{"formula": "Rb5LiSOTe", "sg": "P4mm", "xc": "mBEEF", "energy of formation [eV/atom]": -1.24}
{"formula": "PbCd5Te6", "sg": "R3", "xc": "r2SCAN meta-GGA", "lowest optical phonon at the zone centre (negative if imaginary) [cm⁻¹]": 24.96}
{"formula": "SrCa3S4", "sg": "P4/mmm", "case": "-1.5% uniaxial strain along [110]", "xc": "HSE06 hybrid DFT", "lowest optical phonon at the zone centre (negative if imaginary) [cm⁻¹]": 74.23}
{"formula": "Ga3Ge", "sg": "Fm-3m", "xc": "HSE03", "remark": "doubtful: the k-mesh, or the interpolation on it, may be too coarse", "density of states within about 0.2 eV of the Fermi level [states/eV per atom]": 0.510, "mean Fermi velocity [10⁵ m/s]": 9.031}
{"formula": "CdAg2TiS4", "sg": "I-4", "case": "on the lattice of MgAg2TiS4", "xc": "GGA-PBEsol", "remark": "without LO-TO splitting", "top optical phonon [cm-1]": 410}
{"formula": "SrCa4CdTe6", "sg": "C2/m", "xc": "GGA-PBEsol", "lowest optical phonon at the zone centre (negative if imaginary) [cm⁻¹]": 42.53, "mean electronic relative permittivity": 7.676, "long-wavelength refractive index (mean over directions)": 2.771}
{"formula": "Cu2ZnCl4", "sg": "I-42m", "xc": "GFN1-xTB (tight binding)", "bulk modulus [GPa]": 21}
{"formula": "In4SnGeS2", "sg": "I-4", "xc": "PET-OMAD-S+D3(BJ) (machine-learned potential)", "transverse speed of sound in a polycrystal [km/s]": 1.739, "elastic Debye temperature [K]": 191.6}
{"formula": "MgHfZn2", "sg": "Fm-3m", "xc": "GGA-PBEsol", "remark": "without LO-TO splitting", "top optical phonon [cm-1]": 256}
{"formula": "Bi2MoO6", "sg": "I-42m", "measured": "Bi2MoO6 (γ, Pca21): optical gap 2.84 eV (powder, direct-gap Kubelka-Munk plot, 16 nm crystallites, diffuse reflectance)", "xc": "vdW-DF-cx", "theoretical band gap [eV]": 2.84}
{"formula": "Sr2Ca4Te5Se", "sg": "C2/m", "xc": "GGA-PBEsol", "remark": "doubtful", "mean electron mass [m_e]": 0.34}
{"formula": "Hg2Cu3S5", "sg": "R3m", "xc": "PET-OMat-S (machine-learned potential)", "remark": "without LO-TO splitting", "top optical phonon [cm-1]": 307}